{"compound": "Ni5PtSi3", "space_group": "Amm2", "system": "+2.4% (001) biaxial strain", "method": "PET-OMat-S (machine-learned potential)", "remark": "doubtful: it relaxed to a cell whose proportions differ from the given one's by over 8%", "strain energy [meV atom⁻¹]": 9.132, "mean in-plane stress (negative in compression) [GPa]": 4.881}
{"compound": "Heusler TiCo2Sn", "space_group": "Fm-3m", "system": "+2% uniaxial strain along [110]", "method": "PET-OMat-S (machine-learned potential)", "strain energy [meV atom⁻¹]": 4.088, "σ (uniaxial, tension positive) [GPa]": 4.666}
{"compound": "Te4Se5", "space_group": "P1", "system": "+0.75% (100) biaxial strain", "method": "GGA-PBEsol", "strain energy [meV atom⁻¹]": 0.540, "mean in-plane stress (negative in compression) [GPa]": 0.450}
{"compound": "Al4LuSrGe4", "space_group": "P2/m", "system": "+1.6% (001) biaxial strain", "method": "GGA-PBE", "remark": "doubtful", "strain energy [meV atom⁻¹]": 4.036}
{"compound": "In4PAs2Sb", "space_group": "R3m", "system": "+3% biaxial strain in the (0001) plane, other dimensions held", "method": "SevenNet-l3i5 (machine-learned potential)", "strain energy [meV atom⁻¹]": 16.80, "mean in-plane stress (negative in compression) [GPa]": 2.767}
{"compound": "ordered Cd0.75Hg0.25Te", "space_group": "P3m1", "system": "+1% (0001) biaxial strain", "method": "PET-OMAD-S+D3(BJ) (machine-learned potential)", "strain energy [meV atom⁻¹]": 1.498, "mean in-plane stress (negative in compression) [GPa]": 0.722}
{"compound": "ordered Si2.5Ge0.5N4", "space_group": "Pm", "system": "+3% (001) biaxial strain", "method": "PET-MAD-S 1.6 (machine-learned potential)", "strain energy [meV atom⁻¹]": 24.81, "mean in-plane stress (negative in compression) [GPa]": 12.13}
{"compound": "dicopper oxide (Cu2O)", "space_group": "Pn-3m", "system": "+2.4% (111) biaxial strain", "method": "SevenNet-0+D3(BJ) (machine-learned potential)", "strain energy [meV atom⁻¹]": -2.775, "mean in-plane stress (negative in compression) [GPa]": -1.145}
{"compound": "Bi5Sb3", "space_group": "R3m", "system": "+0.8% uniaxial strain along [11-20]", "method": "PET-OMAD-S (machine-learned potential)", "strain energy [meV atom⁻¹]": 0.283, "σ (uniaxial, tension positive) [GPa]": 0.367}
{"compound": "wurtzite boron nitride", "system": "-0.8% (10-10) biaxial strain", "method": "r²SCAN+D3(BJ)-ATM", "strain energy [meV atom⁻¹]": 2.558, "mean in-plane stress (negative in compression) [GPa]": -8.867}
{"compound": "ordered W0.5Mo0.5Se2", "space_group": "P-6m2", "system": "(0001)-plane biaxial strain: +1.6%, cell clamped out of plane", "method": "PET-OMat-S+D3(BJ) (machine-learned potential)", "strain energy [meV atom⁻¹]": 6.991, "mean in-plane stress (negative in compression) [GPa]": 3.409}
{"compound": "Mg2GeSiO6", "space_group": "Cc", "system": "+2.4% strain applied along the [010] axis", "method": "SevenNet-l3i5 (machine-learned potential)", "strain energy [meV atom⁻¹]": 1.999, "σ (uniaxial, tension positive) [GPa]": 2.243}
{"compound": "PbCoNb", "space_group": "F-43m", "system": "+1.5% (110) biaxial strain", "method": "PET-OMAD-S (machine-learned potential)", "strain energy [meV atom⁻¹]": 5.319, "mean in-plane stress (negative in compression) [GPa]": 3.081}
{"compound": "NbTaAsP", "space_group": "Pmm2", "system": "+1.5% (001) biaxial strain", "method": "r²SCAN", "strain energy [meV atom⁻¹]": 8.338, "mean in-plane stress (negative in compression) [GPa]": 5.451}
{"compound": "Ge3Si", "space_group": "P-3m1", "system": "-0.8% uniaxial strain along [0001]", "method": "GFN1-xTB (tight binding)", "strain energy [meV atom⁻¹]": 0.555, "σ (uniaxial, tension positive) [GPa]": -0.952}
{"compound": "NaCl-type gallium mononitride", "system": "-0.8% strain applied along the [111] axis", "method": "GFN1-xTB (tight binding)", "strain energy [meV atom⁻¹]": 0.353, "σ (uniaxial, tension positive) [GPa]": -1.303}
{"compound": "CoIr", "space_group": "R-3m", "system": "-0.8% (11-20) biaxial strain", "method": "SevenNet-l3i5 (machine-learned potential)", "strain energy [meV atom⁻¹]": 2.899, "mean in-plane stress (negative in compression) [GPa]": -4.602}
{"compound": "Ni3La", "space_group": "R-3m", "system": "-2% strain applied along the [1-100] axis", "method": "GGA-PBEsol", "strain energy [meV atom⁻¹]": 2.140, "σ (uniaxial, tension positive) [GPa]": -2.443}
{"compound": "ordered Ta0.6Nb0.4Ru", "space_group": "P4/mmm", "system": "-3% (110) biaxial strain", "method": "GGA-PBEsol", "remark": "doubtful", "strain energy [meV atom⁻¹]": 28.50}
{"compound": "Al3InPAs3", "space_group": "Pm", "system": "under uniaxial strain of -2.4% in the [001] direction, other dimensions fixed", "method": "GFN1-xTB (tight binding)", "strain energy [meV atom⁻¹]": 3.106, "σ (uniaxial, tension positive) [GPa]": -1.797}
{"compound": "Zn2SSe", "space_group": "P-4m2", "system": "+1% biaxial strain in the (001) plane", "method": "GGA-PBE", "strain energy [meV atom⁻¹]": 0.922, "mean in-plane stress (negative in compression) [GPa]": 0.793}
{"compound": "In2Ga2AlN5", "space_group": "C2221", "system": "-1% uniaxial strain along [010]", "method": "CHGNet 0.3.0+D3(BJ) (machine-learned potential)", "strain energy [meV atom⁻¹]": 0.233, "σ (uniaxial, tension positive) [GPa]": -0.485}
{"compound": "MoNbN2", "space_group": "P-6m2", "system": "+1% (0001) biaxial strain", "method": "SevenNet-0 (machine-learned potential)", "strain energy [meV atom⁻¹]": 2.798, "mean in-plane stress (negative in compression) [GPa]": 3.950}
{"compound": "C15 Fe2Zr", "space_group": "Fd-3m", "system": "under uniaxial strain of -2.25% in the [110] direction, other dimensions fixed", "method": "EAM (force field)", "strain energy [meV atom⁻¹]": 7.735, "σ (uniaxial, tension positive) [GPa]": -8.138}
{"compound": "ordered W0.5Mo0.5", "space_group": "Cmmm", "system": "+1% (001) biaxial strain", "method": "DFT-LDA", "strain energy [meV atom⁻¹]": 4.380, "mean in-plane stress (negative in compression) [GPa]": 4.700}
{"compound": "YBaCuFeO5", "space_group": "P4mm", "system": "+1.2% biaxial strain in the (001) plane", "method": "CHGNet 0.3.0 (machine-learned potential)", "strain energy [meV atom⁻¹]": 3.014, "mean in-plane stress (negative in compression) [GPa]": 2.928}
{"compound": "FeCu2Ca3O6", "space_group": "P4/mmm", "system": "+1% (001) biaxial strain", "method": "PET-OMat-S (machine-learned potential)", "strain energy [meV atom⁻¹]": 2.542, "mean in-plane stress (negative in compression) [GPa]": 3.340}
{"compound": "2H-indium monoarsenide", "system": "+2.4% (11-20) biaxial strain", "method": "GGA-PBEsol", "strain energy [meV atom⁻¹]": 10.25, "mean in-plane stress (negative in compression) [GPa]": 2.438}
{"compound": "Al8CuRh2Co", "space_group": "Cmmm", "system": "(100)-plane biaxial strain: -3%, cell clamped out of plane", "method": "CHGNet 0.3.0 (machine-learned potential)", "strain energy [meV atom⁻¹]": 23.01, "mean in-plane stress (negative in compression) [GPa]": -8.490}
{"compound": "Ni2CeSiGe", "space_group": "I4mm", "system": "strained +2.25% in shear between [001] and [110]", "method": "SevenNet-l3i5 (machine-learned potential)", "strain energy [meV atom⁻¹]": 1.253, "σ_shear [GPa]": 1.106}
{"compound": "NiCo4Fe5", "space_group": "R-3m", "system": "(0001)-plane biaxial strain: +2.25%, cell clamped out of plane", "method": "EAM (force field)", "strain energy [meV atom⁻¹]": 14.59, "mean in-plane stress (negative in compression) [GPa]": 8.659}
{"compound": "β-tridymite silicon(IV) oxide", "space_group": "P6_3/mmc", "system": "strained +1.5% in shear between [1-100] and [11-20]", "method": "PET-OMat-S (machine-learned potential)", "strain energy [meV atom⁻¹]": 0.619, "σ_shear [GPa]": 0.761}